Simulation summary

Task: estimate the r2SCAN ΔSCF result for a W atom occupying a Ga lattice site (W_{Ga}) in gallium(III) arsenide (GaAs) (charge -1, atom: W with 4 As at 2.42 to 2.43 Å, part of the defect) (remark: such values missed their lab check, which had only other elements; one k-point can split like atoms by about 0.3 eV).
Answer: W 4f core-level binding energy shift relative to interstitial W in charge state 0 -0.32 eV, W 4f BE shift due to initial-state effects, relative to the W_i defect at q = 0 -0.33 eV and final-state contribution to the W 4f core-level shift relative to interstitial W in charge state 0 0.01 eV

Q: What does HSE06 ΔSCF on r2SCAN geometries give for a W atom occupying an In lattice site adjacent to a Zn atom occupying an In lattice site (W_{In}–Zn_{In}) in bixbyite indium sesquioxide in Ia-3, cubic (charge +2, on the In site with 6 O at 2.13 to 2.23 Å, atom: W with 6 O at 1.83 to 2.14 Å, part of the defect) (remark: such values missed their lab check, which had only other elements)?
A: The W 4f core-level shift with respect to W_In in the +3 charge state is -0.54 eV.

Q: What does PBEsol ΔSCF on HSE06+D3(BJ) geometries give for a W atom (bonded to 5 Se at 2.47 to 2.54 Å; 3.0 Å from the defect's centre; 2.9 Å into the monolayer WSe2 from the other interface) at a Se vacancy with added 2 F (charge -2; 1.2 Å into the monolayer WSe2 from the interface) in a stack of amorphous HfO2/monolayer WSe2 stack (remark: atoms' shifts narrowly missed their lab check; one small model of the interface)?
A: The chemical shift of the W 4f line relative to its mean in defect-free monolayer WSe2 is -1.08 eV, the initial-state part of the W 4f shift (relative to the mean line inside the monolayer WSe2 without the defect) is -1.02 eV and the final-state (screening) part of the W 4f shift (relative to the mean line inside the monolayer WSe2 without the defect) is -0.06 eV.

Task: estimate the r2SCAN ΔSCF result for a W atom (bonded to 12 W at 2.61 to 3.30 Å; 3.4 Å from the defect's centre; 1.5 Å into the electrode from the electrode's outer plane that the polarization points towards) at Al on W's site (0.6 Å outside the electrode's outer plane that the polarization points towards) in a stack of slab of orthorhombic Hf0.5Zr0.5O2 between the (001) faces of two tungsten electrodes, with a further 6.0 O atoms per square nanometre (remark: atoms' shifts narrowly missed their lab check; one small model of the interface; the stack has a lower, rebuilt form).
Answer: defect-induced shift in the W 4f binding energy of the same atom 0.08 eV